Computed values

CaAgSn₃ (Cm, No. 8) was studied in r²SCAN, where its field gradient Vzz (Ca) equals 1.29 ×10²¹ V/m², its field gradient's asymmetry (Ca) equals 0.28, its quadrupole coupling size (Ca) equals 1.27 MHz, its highest NQR line (Ca) equals 0.270 MHz, its field gradient Vzz (Ag) equals -4.88 ×10²¹ V/m² and its field gradient's asymmetry (Ag) equals 0.81.